Ag2GeTe3 (space group Cmc2_1) | r2SCAN+rVV10 | bulk modulus 46 GPa
RbCu2PuBr6 (space group R-3) | r2SCAN+rVV10 shifted to the HSE06 gap | refractive index in the long-wavelength limit 1.78 | ion-clamped dielectric constant 3.16 | index of refraction n for 589 nm light 1.83 | birefringence Δn at long wavelengths 0.108 | birefringence at 589 nm 0.135 | Abbe number 14
Dy5Ge3B (space group P63/mcm) | r2SCAN meta-GGA | density 8.50 g/cm^3
NH4InCl3 (space group P1) | r2SCAN+rVV10 | average Bader charge of N -1.15 e | average Bader charge of H 0.49 e | average Bader charge of In 1.26 e | average Bader charge of Cl -0.69 e
Ba2Pd6SnGe (space group C2/m) | r2SCAN meta-GGA | average Bader volume of Ba 27.0 Å3 | average Bader volume of Pd 22.4 Å3 | average Bader volume of Sn 23.3 Å3 | average Bader volume of Ge 17.7 Å3
ZrCr2 (space group Cmcm) | r2SCAN meta-GGA | product of resistivity and electron mean free path along the least favourable axis 24.8 ×10⁻¹⁶ Ω m² | transport spin polarization -13 %
Pd5Zn4In (space group P4/mmm) | r2SCAN meta-GGA | In-site Vzz -5.16 ×10²¹ V/m² | quadrupole asymmetry parameter for indium 0.00 | size of the In NMR quadrupolar coupling CQ 96.3 MHz | highest pure quadrupole resonance frequency of indium 16.1 MHz
alpha-silver gallate | r2SCAN meta-GGA | me* in the ab plane 0.48 m_0 | electron m* (∥ c) 0.24 m_0